{"formula": "NaMo4S8", "sg": "R3m", "xc": "r2SCAN", "density [g/cm³]": 4.12, "energy above competing phases [meV/atom]": 25, "cohesive energy [eV/atom]": 4.61, "states at Fermi level [per eV per atom]": 0.39}
{"formula": "VTl₂KO₄", "sg": "P-1", "xc": "r2SCAN+rVV10", "formation energy [eV/atom]": -1.92}
{"formula": "RbCaBr3", "sg": "Pnma", "xc": "HSE06", "calculated least direct gap [eV]": 5.96}
{"formula": "lithium nitride hydride", "sg": "I4₁/a", "xc": "PBE", "shear modulus [GPa]": 17.4, "Young's modulus [GPa]": 46}
{"formula": "barium zinc fluoride", "sg": "Cmcm", "xc": "r2SCAN+rVV10", "bulk modulus [GPa]": 72}
{"formula": "FeRuTe4", "sg": "P2/m", "xc": "HSE06", "calculated band gap [eV]": 1.03}
{"formula": "HoLiS₂", "sg": "R-3m", "xc": "r2SCAN", "volume [Å³/atom]": 20.1}
{"formula": "AgCuSe₂O₆", "sg": "P2₁/m", "xc": "r2SCAN", "largest atomic moment [μB]": 0.69, "magnetisation [T]": 0.00}